Crystal & Symmetry & System & Method & Calculated E$_{gap}$ [eV] \\
\hline
Al$_{2}$MgTe$_{4}$ & Ama2, No. 40 & at the lattice parameters of MgGa$_{2}$Te$_{4}$ & v2-sregTM & 1.3 \\
Al$_{2}$Au$_{2}$Mg$_{2}$Sr & R$\bar{3}$m, No. 166 & - & HISS & 0.0 \\
CGa$_{4}$I$_{6}$O & R3m, No. 160 & at 1 GPa & DFT (LDA) & 1.2 \\
Pb2Cd2SnSe5 & P-1 & - & HSE12s & 0.9 \\
ScSbSe3 & - & sheet, +0.8% biaxial strain in its plane & LAK & 1.6 \\
SeTaTe$_{3}$ & Ama2, No. 40 & - & hybrid DFT (HSE06) & 0.0 \\
1T-tantalum disulfide & P$\bar{3}$m1, No. 164 & uniaxial strain ∥ [11$\bar{2}$0]: -2% & HSE06+D3(BJ) & 0.0 \\
copper aluminum oxide (CuAlO$_{2}$) & Pna2$_{1}$, No. 33 & - & M08-SO & 5.5 \\
Sc4C3 & I-43d & -1.6% biaxial strain in the (110) plane & r²SCAN-L & 0.4 \\
CCuNO & P2$_{1}$/m, No. 11 & +1.5% isotropic strain within the (001) plane & r²SCAN+D3(BJ) & 3.2 \\
tetragonal strontium tungstate & - & uniaxial strain ∥ [110]: +3% & DD-RSH-CAM & 7.7 \\
CFe$_{2}$LaSi$_{2}$Y & Cm, No. 8 & uniaxial strain ∥ [010]: -1.2% & DFT-PBEsol & 0.0 \\